{"formula": "W", "sg": "Im-3m", "case": "ordered alloy with Al on 1 of 16 W sites, neutral W15Al cell of symmetry Pm-3m, in tension along [100], other stresses relaxed", "xc": "DFT-r2SCAN", "ε_trans along [010] at ε_axial = +15% [%]": -4.6, "ε_trans along [010] at ε_axial = +17.5% [%]": -5.6}
{"formula": "2H-AlN", "case": "iron substitutional on aluminum (FeAl), charge -1, spin 2, about Cs symmetry, nucleus: N with 3 Al at 1.84 Å and 1 Fe at 2.08 Å, 2.08 Å from the atom with the most spin", "xc": "r2SCAN on HSE06 geometries", "remark": "in a test radical the isotropic part was over 25% off the all-electron value", "isotropic ¹⁴N hfcc [MHz]": 3.31, "nitrogen-14 anisotropic hyperfine parameter (A∥ − a)/2 [MHz]": 0.59}
{"formula": "melt-quenched amorphous InGaZnO4 (quench rate 3 K/ps)", "case": "Zn atom (bonded to 4 O; 3.90 Å from the defect) at an O vacancy (charge 0; the missing O was bonded to 2 In and 2 Zn; nearest metals In at 1.9 Å, In at 1.9 Å, Zn at 2.2 Å, Zn at 2.3 Å and Ga at 3.4 Å)", "xc": "DFT-r2SCAN", "remark": "such values missed their lab check; a learned potential made the glass; the sign means little, as η is near 1", "C_Q (e²qQ/h) of ⁶⁷Zn [MHz]": 14.8, "η_Q": 0.92}
{"formula": "WN(0001)/w-Al0.86Sc0.14N(0001)/WN(0001) junction in short circuit with W termination of both electrodes", "case": "8 cation layers, chemically ordered alloy with zigzag chains of the minority cation, NiAs-structured WN strained to fit the film, sharp single-domain model, layers numbered in the direction of the polarization", "xc": "r2SCAN+rVV10", "remark": "not checked against measurements", "g(E_F) for cation layer 7 [per eV per cation]": 0.0089, "g(E_F) for cation layer 8 [per eV per cation]": 0.036}
{"formula": "extra gallium atom in compacted amorphous SiO2", "case": "for q = +3, averaged over cells with only the lowest-energy site of each counted", "xc": "DFT-r2SCAN", "remark": "this method missed its lab check; the glass is a bond-switching model", "NN distance around Ga [angstrom]": 1.79}
{"formula": "regular Si atom (as a self-trapping site) near the interface of HfO2/SiO2 on Si(001) (model 2)", "case": "d = 2.3 Å into a-SiO2 from the second SiO2–HfO2 interface (#3), 4 O nearest neighbours", "xc": "DFT-HSE06", "remark": "one site in one model", "total spin magnetic moment (q = 0) [μ_B]": 0.00}
{"formula": "bare anatase TiO2(101)", "case": "intact adsorbed XeF2, coverage 0.86 per nm²", "xc": "r2SCAN on r2SCAN+rVV10 geometries", "remark": "at best metastable, as a reacted form is lower", "ΔVL on adsorption with respect to the adsorbate-free substrate [eV]": -0.44}
{"formula": "adsorbate-free Ni(111) surface", "case": "ordered monolayer of the sulfonic acid C4H10O3S (R-SO3H → RSO3* + ½ H2, R = butyl), coverage 3.85 molecules nm⁻², 1 per surface cell", "xc": "rev-vdW-DF2", "remark": "this kind of calculation missed its lab check; such changes were mostly too negative", "work function difference (coated minus uncoated) [eV]": -0.48}
{"formula": "RuSi", "sg": "Pm-3m", "case": "under a constant hydrostatic tension of 2 GPa, in tension along [111], other stresses relaxed, stress and strain counted from the hydrostatic state", "xc": "RPBE", "remark": "not checked against measurements; in r2SCAN an instability sets in before the peak", "ideal tensile strength σ_ideal at the first Cauchy stress maximum [GPa]": 17.5, "engineering tensile strain at peak stress [%]": 30}
{"formula": "the reaction Al(dmap)(CH3)2* → Al(dmap)(CH3)* + CH3* on Al/Cu-terminated θ-CuAl2(101)", "case": "dmap: 1-dimethylamino-2-propoxide", "xc": "r2SCAN+rVV10//rev-vdW-DF2", "remark": "this method puts whole depositions too far uphill", "reaction energy with each species adsorbed separately [eV]": -0.61}
{"formula": "β-Ga2O3", "case": "pair made of a zinc substitutional on gallium and a sulfur substitutional on oxygen (ZnGa–SO), ground-state structure at each charge state q", "xc": "DFT-r2SCAN", "remark": "not checked against measurements", "trace of the relaxation volume tensor for q = +1, E_F at the VBM [Å³]": 12.0, "relaxation volume of the defect with charge +1, electron chemical potential at the CBM [Å³]": 19.2, "gradient of formation energy against tensile biaxial strain, (001) plane, charge +1, p-type limit (E_F at VBM) [meV/%]": -130, "slope of defect formation energy vs. tensile strain, uniaxial stress along [100], charge +1, Fermi level at the valence band edge [meV/%]": 17}
{"formula": "3C-GaP", "case": "antisite phosphorus on the gallium sublattice (PGa), charge -1, spin 1/2, about C3v symmetry, nucleus: Ga with 4 P at 2.35 to 2.36 Å, 6.93 Å from the atom with the most spin, mean of 3 alike", "xc": "r2SCAN on HSE06 geometries", "remark": "rough, as it's sensitive to the k-mesh; the isotropic part lacks core polarization; in a test radical the isotropic part was over 25% off the all-electron value", "gallium-69 contact hyperfine constant [MHz]": 23.5, "⁶⁹Ga anisotropic hyperfine parameter b (A∥ = a + 2b) [MHz]": 1.10}